hexagonal RhPtIn [No. 194] by r²SCAN → average Bader volume of Rh 16.4 Å³, average Bader volume of Pt 18.5 Å³, average Bader volume of In 13.9 Å³
triclinic Ag8GeTe6 [No. 1] by r2SCAN+rVV10 → average Bader volume of Ag 21.2 Å³, average Bader volume of Ge 18.8 Å³, average Bader volume of Te 33.3 Å³
Sr3Cu2Sn4 [C2/m] by r²SCAN → average Bader volume of Sr 21.3 Å³, average Bader volume of Cu 23.3 Å³, average Bader volume of Sn 37.2 Å³
tetragonal Rb3AsCl7 [No. 127] by r2SCAN+rVV10 → average Bader volume of Rb 28.7 Å³, average Bader volume of As 11.6 Å³, average Bader volume of Cl 32.1 Å³
tetragonal La2YFeBi [No. 123] by r2SCAN+rVV10 → average Bader volume of La 25.4 Å³, average Bader volume of Y 18.7 Å³, average Bader volume of Fe 20.5 Å³, average Bader volume of Bi 48.3 Å³
orthorhombic BaBAsS4 [No. 62] by r2SCAN+rVV10 → average Bader volume of Ba 26.4 Å³, average Bader volume of B 4.1 Å³, average Bader volume of As 21.5 Å³, average Bader volume of S 29.7 Å³
orthorhombic V2FeCo2 [No. 36] by r²SCAN → average Bader volume of V 10.0 Å³, average Bader volume of Fe 13.1 Å³, average Bader volume of Co 13.0 Å³
trigonal ordered Sr0.5Ca0.5AlSi [No. 164] by r²SCAN → average Bader volume of Sr 20.5 Å³, average Bader volume of Ca 14.9 Å³, average Bader volume of Al 14.6 Å³, average Bader volume of Si 38.6 Å³
monoclinic Sr3PdCu [No. 11] by r²SCAN → average Bader volume of Sr 27.4 Å³, average Bader volume of Pd 44.3 Å³, average Bader volume of Cu 40.3 Å³
rock-salt ZrP by r²SCAN → average Bader volume of Zr 13.6 Å³, average Bader volume of P 23.5 Å³
rhombohedral Sr14Al8Ge3 [No. 148] by r²SCAN → average Bader volume of Sr 24.1 Å³, average Bader volume of Al 41.8 Å³, average Bader volume of Ge 52.6 Å³
tetragonal CaTiN2 [No. 129] by r²SCAN → average Bader volume of Ca 13.1 Å³, average Bader volume of Ti 7.8 Å³, average Bader volume of N 16.5 Å³
monoclinic ordered Mg0.5Zn0.5Rh3 [No. 12] by r²SCAN → average Bader volume of Mg 4.8 Å³, average Bader volume of Rh 15.9 Å³, average Bader volume of Zn 10.4 Å³
Ga2CrTe4 [P-3m1] by r2SCAN+rVV10 → average Bader volume of Ga 18.9 Å³, average Bader volume of Cr 13.1 Å³, average Bader volume of Te 38.8 Å³
rhombohedral Sc4RuCu2 [No. 166] by r²SCAN → average Bader volume of Sc 12.8 Å³, average Bader volume of Ru 25.4 Å³, average Bader volume of Cu 27.0 Å³
CrTa3Se6 [P6322] by r²SCAN → average Bader volume of Cr 11.2 Å³, average Bader volume of Ta 14.6 Å³, average Bader volume of Se 24.6 Å³
KBaPuBr6 [P42nm] by r2SCAN+U → average Bader volume of K 22.4 Å³, average Bader volume of Ba 29.4 Å³, average Bader volume of Pu 21.8 Å³, average Bader volume of Br 45.7 Å³
trigonal Hg3ZrO2F6 [No. 164] by r2SCAN+rVV10 → average Bader volume of Hg 21.4 Å³, average Bader volume of Zr 9.8 Å³, average Bader volume of O 15.0 Å³, average Bader volume of F 16.4 Å³
K2MnGeTe4 [I-42m] by r2SCAN+rVV10 → average Bader volume of K 21.2 Å³, average Bader volume of Mn 16.8 Å³, average Bader volume of Ge 19.6 Å³, average Bader volume of Te 44.3 Å³
monoclinic Rb2RaCd2O4 [No. 12] by r²SCAN → average Bader volume of Rb 28.0 Å³, average Bader volume of Ra 27.5 Å³, average Bader volume of Cd 21.6 Å³, average Bader volume of O 17.2 Å³
CaNi4As2 [R-3m] by r²SCAN → average Bader volume of Ca 13.5 Å³, average Bader volume of Ni 11.7 Å³, average Bader volume of As 21.1 Å³
orthorhombic ordered ScMg2.5Zn0.5 [No. 38] by r²SCAN → average Bader volume of Sc 16.7 Å³, average Bader volume of Mg 16.8 Å³, average Bader volume of Zn 38.9 Å³
rhombohedral C8H2Mn2O6 [No. 148] by r2SCAN+rVV10 → average Bader volume of Mn 12.5 Å³, average Bader volume of H 6.2 Å³, average Bader volume of C 9.1 Å³, average Bader volume of O 15.3 Å³
tetragonal BaAuZn2Ga [No. 107] by r²SCAN → average Bader volume of Ba 25.9 Å³, average Bader volume of Au 28.3 Å³, average Bader volume of Zn 17.7 Å³, average Bader volume of Ga 21.6 Å³
C32H30Cl2N6Pd [C2] by r2SCAN+rVV10 → average Bader volume of N 11.3 Å³, average Bader volume of H 6.5 Å³, average Bader volume of Pd 20.6 Å³, average Bader volume of C 11.0 Å³, average Bader volume of Cl 30.2 Å³
monoclinic ordered K1.5Li0.5PuS3 [No. 12] by r2SCAN+rVV10 → average Bader volume of K 20.8 Å³, average Bader volume of Li 4.3 Å³, average Bader volume of Pu 18.8 Å³, average Bader volume of S 33.2 Å³
tetragonal IrCuGa4 [No. 141] by r²SCAN → average Bader volume of Ir 23.2 Å³, average Bader volume of Cu 15.3 Å³, average Bader volume of Ga 15.1 Å³
cubic ReSi [No. 198] by r²SCAN → average Bader volume of Re 16.2 Å³, average Bader volume of Si 10.9 Å³
orthorhombic HfCoCu [No. 63] by r²SCAN → average Bader volume of Hf 13.8 Å³, average Bader volume of Co 15.3 Å³, average Bader volume of Cu 13.3 Å³
triclinic ordered Hf0.5Ti0.5O2 [No. 1] by r²SCAN → average Bader volume of Hf 9.9 Å³, average Bader volume of Ti 7.0 Å³, average Bader volume of O 12.6 Å³
orthorhombic TmNiO3 [No. 62] by r2SCAN+U → average Bader volume of Tm 11.5 Å³, average Bader volume of Ni 7.3 Å³, average Bader volume of O 10.9 Å³
Rb3Ba2PaTe6 [C2/m] by r2SCAN+rVV10 → average Bader volume of Rb 31.1 Å³, average Bader volume of Ba 29.7 Å³, average Bader volume of Pa 22.6 Å³, average Bader volume of Te 55.5 Å³